Task: estimate the r2SCAN+rVV10 result for BaPdSb3 in Cmcm.
Answer: R(450 nm) 51 %, R(550 nm) 53 %, R(633 nm) 55 % and R(650 nm) 56 %

Task: estimate the r2SCAN result for HfCo4Sn in F-43m, #216.
Answer: R(450 nm) 53 %, R(550 nm) 60 %, R(633 nm) 62 % and R(650 nm) 62 %

Q: What does r2SCAN give for Zr4PS5 in C2/m?
A: The R(450 nm) is 28 %, the R(550 nm) is 37 %, the R(633 nm) is 35 % and the R(650 nm) is 35 %.

Task: estimate the r2SCAN result for Fe4Co2GeSi in P-4m2, #115.
Answer: R(450 nm) 52 %, R(550 nm) 58 %, R(633 nm) 64 % and R(650 nm) 63 %